{"compound": "Na3GdO3", "space_group": "Pm-3m", "method": "r2SCAN", "ρ [g/cc]": 4.39, "E_compound − E_competing phases [meV per atom]": 17, "cohesive energy [eV/atom]": 4.50}
{"compound": "Ba2EuBiO6", "space_group": "R-3", "method": "r2SCAN+rVV10", "ρ [g/cc]": 7.55, "E_compound − E_competing phases [meV per atom]": -86, "cohesive energy [eV/atom]": 5.21}
{"compound": "C3H2N2S", "space_group": "P1", "method": "r2SCAN+D4", "ρ [g/cc]": 1.39, "E_compound − E_competing phases [meV per atom]": 383}
{"compound": "RbTl4Cl5", "space_group": "Pmn21", "method": "r2SCAN+rVV10", "ρ [g/cc]": 5.65, "E_compound − E_competing phases [meV per atom]": 42, "cohesive energy [eV/atom]": 3.07}
{"compound": "LaCuSiSe4", "space_group": "I-4", "method": "r2SCAN+rVV10", "ρ [g/cc]": 5.31, "cohesive energy [eV/atom]": 4.52}
{"compound": "FeClF2", "space_group": "Cc", "method": "r2SCAN+U", "ρ [g/cc]": 3.30, "E_compound − E_competing phases [meV per atom]": 65}
{"compound": "BaCu2Se2", "space_group": "I4/mcm", "method": "r2SCAN+rVV10", "ρ [g/cc]": 5.76, "E_compound − E_competing phases [meV per atom]": 127, "cohesive energy [eV/atom]": 4.11}
{"compound": "L12 MnNi3", "space_group": "Pm-3m", "method": "PBE", "ρ [g/cc]": 8.46, "E_compound − E_competing phases [meV per atom]": -20, "cohesive energy [eV/atom]": 4.65, "DOS(EF) [per eV per atom]": 0.87}
{"compound": "double perovskite Ca2CrSbO6", "method": "PBE", "ρ [g/cc]": 4.92, "E_compound − E_competing phases [meV per atom]": 8, "cohesive energy [eV/atom]": 5.19}
{"compound": "YSc2Hf6", "space_group": "C2/m", "system": "spin-restricted", "method": "r2SCAN", "ρ [g/cc]": 9.77, "cohesive energy [eV/atom]": 5.54, "DOS(EF) [per eV per atom]": 0.848}
{"compound": "Fe2RhSn", "space_group": "F-43m", "method": "PBE", "ρ [g/cc]": 9.53, "E_compound − E_competing phases [meV per atom]": 133, "cohesive energy [eV/atom]": 4.77, "DOS(EF) [per eV per atom]": 0.46}
{"compound": "Be3N2", "space_group": "R-3c", "method": "PBE", "ρ [g/cc]": 2.72, "E_compound − E_competing phases [meV per atom]": 210, "cohesive energy [eV/atom]": 5.19, "measured": "Be3N2 (α, cubic, Ia-3): density 2.71 g/cm³ (theoretical)"}